First-principles data

r2SCAN predicts that Ca1 Ga1 Sr2 in #123 has a calculated band gap of 0.00 eV.
HSE06 predicts that Ac2 Al1 K1 O5 in #140 has a calculated band gap of 5.40 eV.
HSE06 gives Na1 Nb2 P1 S10 in #15 a calculated band gap of 2.53 eV.
HSE06 gives Pd1 Te4 V2 in #141 a calculated band gap of 0.00 eV.